DFT results

InAuPt (space group Pmc21)
functional: r2SCAN meta-GGA
unscreened free-carrier plasma energy ħω_p: 5.93 eV
minimum unscreened plasma energy over polarizations: 4.65 eV
lowest plasmon energy: 10.46 eV
plasmonic quality factor −ε_1/ε_2 at 633 nm: 0.13
solar absorptivity of the opaque material: 37 %
VLT (10 nm film): 40 %

Ga4PtPd3Ca2 (space group P-4m2)
functional: r2SCAN meta-GGA
rigidity modulus: 22.5 GPa
tensile modulus: 62.7 GPa
ν: 0.39
ρ: 7.78 g/cm^3
K: 95.3 GPa
universal anisotropy index A^U: 1.3

SnIn2Br2Cl2 (space group C2/m)
functional: r2SCAN+rVV10
magnitude of C_Q(Cl): 9.74 MHz
highest-frequency Cl NQR line: 5.51 MHz

PtKRbS2 (space group Imm2)
functional: r2SCAN+rVV10
atomic volume: 25 A^3/atom